DFT results

We ran r2SCAN+rVV10 on R-3m CuGaO2(11-20) on P63mc BeO(10-10) and found that its work of separation is 0.822 J/m², its shortest distance across is 1.69 Å and its interface dipole is 0.179 eV.

We ran r2SCAN+rVV10 on R-3c AlF3(01-12) on P42/mnm SnO2(100), fit 2 and found that its work of separation is 1.41 J/m², its shortest distance across is 1.93 Å and its interface dipole is 2.01 eV.

We ran r2SCAN+rVV10 on BaCO₃(001) covered by ZnO(10-10), lattice match 4 and found that its work of separation is 0.736 J/m², its shortest distance across is 1.99 Å and its interface dipole is 2.31 eV.

When AlSb(111)A/SnSb₂Te₄(0001), lattice match 2 is calculated with r2SCAN+rVV10 with HSE06 band edges, the valence offset (film less substrate) is 0.399 eV and the conduction offset (film less substrate) is 1.73 eV.